When AgPS in Pnma is calculated with r2SCAN, the B0 is 60 GPa.

When BaPd2Zn2 in I4/mmm, No. 139 is calculated with r²SCAN+rVV10, the B0 is 73 GPa.

We ran r2SCAN on Ti6GaSb in Pm-3 and found that its B0 is 117 GPa.

We ran r2SCAN on Cu3Er2In5 in Cmc21, No. 36 and found that its B0 is 82 GPa.

We ran r2SCAN on MnFePd6 in P4/mmm and found that its B0 is 175 GPa.

We ran r²SCAN+rVV10 on COS in R3m and found that its B0 is 8 GPa.

We ran r²SCAN+U on Magnéli phase O9V5 and found that its B0 is 194 GPa.

We ran r2SCAN on NbO4Sr2 in I4/mmm, No. 139 and found that its B0 is 141 GPa.

We ran r2SCAN on C3NTi4 in R-3m, No. 166 and found that its B0 is 271 GPa.

When MgZr4N5 in I4/m is calculated with r2SCAN, the B0 is 243 GPa.

We ran r2SCAN on CoNi2O4 spinel in Fd-3m, No. 227 and found that its B0 is 211 GPa.

When CuGeY2 in Amm2, No. 38 is calculated with r2SCAN, the B0 is 78 GPa.

When Sr6NbO8 in Fm-3m is calculated with r2SCAN, the B0 is 94 GPa.

When LiCaAlF6 in P-31c is calculated with r²SCAN+rVV10, the B0 is 78 GPa.

We ran r²SCAN+rVV10 on barium copper sulfur fluoride in P4/nmm, No. 129 and found that its B0 is 71 GPa.

We ran r2SCAN on Cu2In5Ti4 in P2/m, No. 10 and found that its B0 is 100 GPa.